First-principles data

We ran r²SCAN on CuLaBaS3(001) surface (space group Pnma) (Ba-terminated, with S beneath, from the bulk band edges) and found that its electron affinity (EA) is 1.9 eV.